Computed values

Formula, Space group, System, Method, Remark, Surface energy [J/m2]
hexagonal BaPtP (11-22), "P-6m2, no. 187", -, r2SCAN, -, 0.7
tetragonal BaPt3Al4 (001), "P4/mmm, no. 123", -, r2SCAN, -, 0.9
MgSnI4, P-3m1, "(0001) surface, another cut", r2SCAN+rVV10, -, 0.1
LaPt3, Pm-3m, "(221) surface, another cut", r2SCAN+rVV10, -, 1.8
Y5Si3, P63/mcm, (10-11) surface, PBE, perhaps lowered by a distortion, 1.2
rock-salt hafnium nitride (100), "Fm-3m, no. 225", -, PBE, -, 1.5
orthorhombic YbRhGe (101), "Pnma, no. 62", -, r2SCAN, -, 1.1
trigonal Na3PtAu11Pb3 (10-11), "P3m1, no. 156", -, r2SCAN, -, 0.6
monoclinic aluminum antimonate (AlSbO4), "P2/c, no. 13", (110) surface, r2SCAN+rVV10, -, 2.0
orthorhombic CaPdAs (101), "Pnma, no. 62", -, r2SCAN, -, 0.8
YbGeTe2, Fd-3m, (311) surface, r2SCAN+rVV10, perhaps lowered by a distortion, 0.6
cubic lanthanum hexaboride (LaB6), "Pm-3m, no. 221", (111) surface, PBE, -, 1.6
Cd2GeI6, R-3m, (01-15) surface, optB86b-vdW, -, 0.2
hexagonal Pt2ZrAl (10-13), "P6_3/mmc, no. 194", -, r2SCAN, -, 1.9
tetragonal BiTh2N2 (001), "I4/mmm, no. 139", -, PBE, -, 1.0
orthorhombic AcNiGe2 (103), "Pmmn, no. 59", NM calculation, r2SCAN, -, 1.0
BaSm2PtO5, P4/mbm, (100) surface, r2SCAN, -, 1.5
hexagonal KTa2Se4 (0001), "P-6m2, no. 187", -, PBE, -, 0.3
cubic ScPd2Tl (111), "Fm-3m, no. 225", -, r2SCAN+rVV10, -, 1.6
alpha-Ta5Si3, I4/mcm, (321) surface, r2SCAN, -, 2.7
rhombohedral ordered Nd2Hf0.5Ti1.5O7 (11-20), "R-3m, no. 166", -, r2SCAN, -, 1.2
hexagonal ordered Cs0.5Li1.5Pt3 (0001), "P-62m, no. 189", alternative termination, PBE, -, 0.5
monoclinic Ba3PtN (10-1), "P2_1/c, no. 14", -, r2SCAN+rVV10, perhaps lowered by a distortion, 0.5
cubic PaOs3B (111), "Pm-3m, no. 221", -, r2SCAN, -, 2.5
tetragonal Pt5SiSb2 (211), "I4/mcm, no. 140", -, r2SCAN, -, 0.2
tetragonal Pt5SbP (101), "P4/mmm, no. 123", -, r2SCAN, -, 0.7
BaPt, Pm-3m, (211) surface, PBE, -, 0.5
hexagonal ThRu3Si2 (20-21), "P6/mmm, no. 191", -, r2SCAN+rVV10, -, 2.2
monoclinic thallium(III) chloride (TlCl3), "C2/m, no. 12", (021) surface, r2SCAN+rVV10, -, 0.2
tetragonal thorium diarsenide (ThAs2), "P4/nmm, no. 129", (001) surface, r2SCAN, -, 0.8
delafossite AgCoO2, R-3m, "(01-15) surface, no spin", r2SCAN+rVV10, -, 1.8
orthorhombic Ba2Ge (001), "Pnma, no. 62", -, r2SCAN+rVV10, -, 0.6